Formula & Space group & Theory & Result \\
\hline
Ca$_{2}$PdAuAs$_{2}$ & No. 187 & r2SCAN & 4p-projected electron count per As site in the occupied bands 4.4; occupied As 4p band center relative to the Fermi level -2.71 eV \\
RbBeVO4 & Pna21 & r2SCAN & electron effective mass for density of states calculations 4.2 m₀; effective DOS N$_{c}$ (T = 300 K) 2.1e+20 cm⁻³; energy separation to the next conduction band 0.00 eV; effective mass (holes) 7.6 m₀; hole DOS effective mass 15 m₀; 300 K effective density of valence-band states N$_{V}$ 1.4e+21 cm⁻³ \\
GdMn$_{4}$Al$_{8}$ & No. 139 & r2SCAN & atomic volume 15.7 Å³/atom \\
Ca$_{3}$Rh(CN)$_{3}$ & No. 176 & r2SCAN & shear modulus μ 25.1 GPa; Young's modulus E 67.2 GPa; Poisson's ratio (μ) 0.34; theoretical density 3.11 g/cc; bulk modulus 70.4 GPa; universal anisotropy 0.90 \\
MgZnGa$_{3}$ & No. 11 & r2SCAN & bare conduction-electron plasma energy E$_{p}$ 7.20 eV; lowest bare plasma energy over all polarisations 6.25 eV; position of the lowest plasmon resonance 13.26 eV; LSPR quality factor −ε′/ε″ (λ = 633 nm) 1.2; opaque-surface solar absorptance α$_{sol}$ 18 %; luminous transmittance of a 10 nm thick film 10 % \\
TiTaB & No. 63 & r2SCAN & Ti magnetic moment 0.59 Bohr magnetons \\
La$_{2}$RhAu & No. 166 & r2SCAN & calculated band gap E$_{g}$ 0.00 eV \\
Ba3Pt3Zn8 & Immm & r2SCAN & average Bader volume of Ba 28.2 Å3; average Bader volume of Pt 27.5 Å3; average Bader volume of Zn 18.8 Å3 \\